Computed values

Task: estimate the r²SCAN+rVV10 result for Ga4SnSb2Se (space group I-42m).
Answer: crystallographic density Dx 5.44 g/cc, energy above the lowest-energy combination of other phases 47 meV atom⁻¹ and E_coh 3.21 eV per atom

Task: estimate the r2SCAN meta-GGA result for La4Zn2NbVO12 (space group P-1).
Answer: crystallographic density Dx 6.69 g/cc, energy above the lowest-energy combination of other phases 25 meV atom⁻¹ and E_coh 6.27 eV per atom

Task: estimate the r2SCAN meta-GGA result for Lu2SCl4 (space group Pnna, #52).
Answer: crystallographic density Dx 3.75 g/cc, energy above the lowest-energy combination of other phases 13 meV atom⁻¹ and E_coh 4.90 eV per atom

Q: What does r2SCAN meta-GGA give for K3Gd3O5NH (space group C2/m, #12)?
A: The crystallographic density Dx is 5.53 g/cc, the energy above the lowest-energy combination of other phases is 30 meV atom⁻¹ and the E_coh is 5.18 eV per atom.

Q: What does r2SCAN meta-GGA give for CuHf15C6N10 (space group Im-3m, #229) (non-spin-polarized)?
A: The crystallographic density Dx is 12.88 g/cc, the E_coh is 7.51 eV per atom and the DOS at the Fermi level is 0.251 per eV per atom.

In experiments on WO3 (P-1), the density is 7.16 g/cm³ (triclinic) and the cohesive energy is 6.3084 eV per atom (triclinic, 0 K).
Q: What does r2SCAN meta-GGA give for triclinic WO3?
A: The crystallographic density Dx is 7.19 g/cc, the energy above the lowest-energy combination of other phases is -49 meV atom⁻¹ and the E_coh is 6.44 eV per atom.

In experiments on Na2Si4O9 (ertixiite, cubic), the density is 2.34 g/cm³ (calculated from X-ray cell).
Task: estimate the r2SCAN meta-GGA result for Na2Si4O9 (space group C2/m, #12).
Answer: crystallographic density Dx 2.37 g/cc, energy above the lowest-energy combination of other phases 35 meV atom⁻¹ and E_coh 5.88 eV per atom

Q: What does r2SCAN meta-GGA give for Co3AlSi5 (space group C2/c)?
A: The crystallographic density Dx is 4.94 g/cc, the energy above the lowest-energy combination of other phases is 32 meV atom⁻¹, the E_coh is 4.95 eV per atom and the DOS at the Fermi level is 0.43 per eV per atom.

Task: estimate the r2SCAN meta-GGA result for Sm2BiSb (space group P63mc, #186) (non-spin-polarized).
Answer: crystallographic density Dx 8.07 g/cc and DOS at the Fermi level 0.13 per eV per atom

Q: What does r2SCAN meta-GGA give for PdPtIn2 (space group Fm-3m)?
A: The crystallographic density Dx is 12.56 g/cc, the E_coh is 4.19 eV per atom and the DOS at the Fermi level is 0.31 per eV per atom.

Q: What does r2SCAN meta-GGA give for Al8B4C3 (space group R-3c)?
A: The crystallographic density Dx is 2.87 g/cc, the energy above the lowest-energy combination of other phases is 99 meV atom⁻¹ and the E_coh is 5.18 eV per atom.

Task: estimate the r²SCAN+rVV10 result for Li2Pd4GeSi (space group P21/m, #11).
Answer: crystallographic density Dx 8.52 g/cc, energy above the lowest-energy combination of other phases 0 meV atom⁻¹, E_coh 4.36 eV per atom and DOS at the Fermi level 0.36 per eV per atom

Task: estimate the GGA-PBEsol result for Hf32CuC28S8 (space group P3m1, #156).
Answer: crystallographic density Dx 11.24 g/cc, energy above the lowest-energy combination of other phases 64 meV atom⁻¹ and DOS at the Fermi level 0.13 per eV per atom

Task: estimate the r²SCAN+rVV10 result for anti-Ruddlesden-Popper Sr4Sb2O (space group I4/mmm).
Answer: crystallographic density Dx 4.79 g/cc, energy above the lowest-energy combination of other phases -78 meV atom⁻¹ and E_coh 4.16 eV per atom

Q: What does r²SCAN+rVV10 give for Mo3N4 (space group P63/mmc, #194) (non-spin-polarized)?
A: The crystallographic density Dx is 8.36 g/cc, the E_coh is 5.78 eV per atom and the DOS at the Fermi level is 0.366 per eV per atom.

Task: estimate the r2SCAN meta-GGA result for W4ReSi10 (space group Immm, #71).
Answer: crystallographic density Dx 9.98 g/cc, energy above the lowest-energy combination of other phases 31 meV atom⁻¹, E_coh 6.04 eV per atom and DOS at the Fermi level 0.19 per eV per atom

Q: What does r²SCAN+rVV10 give for Ba4GeTe2 (space group Pbam, #55)?
A: The crystallographic density Dx is 4.73 g/cc, the energy above the lowest-energy combination of other phases is 57 meV atom⁻¹ and the E_coh is 4.00 eV per atom.

Q: What does r²SCAN+rVV10 give for CsLiTiAs2 (space group I-4m2, #119)?
A: The crystallographic density Dx is 4.21 g/cc, the energy above the lowest-energy combination of other phases is 12 meV atom⁻¹ and the E_coh is 3.54 eV per atom.

Q: What does r2SCAN meta-GGA give for Nb2Ru5SiB2 (space group P4/mbm, #127)?
A: The crystallographic density Dx is 9.85 g/cc, the energy above the lowest-energy combination of other phases is -128 meV atom⁻¹, the E_coh is 6.79 eV per atom and the DOS at the Fermi level is 0.33 per eV per atom.

Task: estimate the r²SCAN+U result for CoVO4 (space group P-1, #2).
Answer: crystallographic density Dx 5.28 g/cc

Measurements on PbO (Pbcm) find a density of 9.4 g/cm³ (massicot, powder, pigment).
Q: What does vdW-DF3-opt2 give for beta-PbO?
A: The crystallographic density Dx is 9.43 g/cc and the energy above the lowest-energy combination of other phases is -190 meV atom⁻¹.

Task: estimate the r2SCAN meta-GGA result for Ca4Ni3O10 (space group Pbca, #61).
Answer: crystallographic density Dx 4.35 g/cc, energy above the lowest-energy combination of other phases 29 meV atom⁻¹ and E_coh 5.03 eV per atom

Task: estimate the r2SCAN meta-GGA result for FePtGa2 (space group P21, #4).
Answer: crystallographic density Dx 11.36 g/cc, energy above the lowest-energy combination of other phases 132 meV atom⁻¹, E_coh 4.35 eV per atom and DOS at the Fermi level 0.29 per eV per atom

Task: estimate the r2SCAN meta-GGA result for CaThB4C4 (space group P4/mnc, #128).
Answer: crystallographic density Dx 5.56 g/cc, energy above the lowest-energy combination of other phases 11 meV atom⁻¹, E_coh 6.77 eV per atom and DOS at the Fermi level 0.16 per eV per atom